Simulation summary

gaseous InCl2(AsH3)⁻, singlet, anion of: (arsine)dichloroindium by ωB97X-D3(BJ) -> vibrational zero-point energy 0.687 eV, lowest harmonic frequency 45 1/cm, highest harmonic frequency 2335 1/cm
gaseous SiCpH2⁻, singlet, rearranged, anion of: (cyclopentadienyl)dihydridosilicon by ωB97X-D3(BJ) -> vibrational zero-point energy 2.651 eV
gaseous WCl5(NEtMe), name: pentachloro(ethylmethylamido)tungsten by ωB97X-D3(BJ) -> vibrational zero-point energy 3.244 eV
gaseous GeHMe, name: hydrido(methyl)germanium by ωB97X-D3(BJ) -> vibrational zero-point energy 1.130 eV, lowest harmonic frequency 152 1/cm, highest harmonic frequency 3158 1/cm
gaseous CHFI2⁻, doublet, anion of: fluorodiiodomethane by ωB97X-D3(BJ) -> vibrational zero-point energy 0.462 eV, lowest harmonic frequency 38 1/cm, highest harmonic frequency 3136 1/cm
gaseous MoS3⁻, doublet, anion of: molybdenum trisulfide by ωB97X-D3(BJ) -> vibrational zero-point energy 0.125 eV
gaseous c-C4H2F6, name: 1,1,2,2,3,3-hexafluorocyclobutane by ωB97X-D3(BJ) -> vibrational zero-point energy 1.743 eV
gaseous N(OH), name: hydroxonitrogen by ωB97X-D3(BJ) -> vibrational zero-point energy 0.380 eV
gaseous RhCp2⁻, triplet, anion of: bis(cyclopentadienyl)rhodium by ωB97X-D3(BJ) -> vibrational zero-point energy 4.437 eV
gaseous MoO2(NMe2)2, name: bis(dimethylamido)dioxomolybdenum by ωB97X-D3(BJ) -> vibrational zero-point energy 4.678 eV
gaseous MgH(OiPr)⁺, doublet, cation of: hydrido(isopropoxo)magnesium by ωB97X-D3(BJ) -> vibrational zero-point energy 2.731 eV
gaseous Hf(O)H2, name: dihydridooxohafnium by ωB97X-D3(BJ) -> vibrational zero-point energy 0.354 eV